First-principles data

According to DFT-HSE06, Tl2ZnF4 in I4/mmm, #139 has a mean electron effective mass of 0.46 electron masses.
According to DFT-PBEsol, SrGeOSe2 in P212121 has a mean electron effective mass of 0.30 electron masses.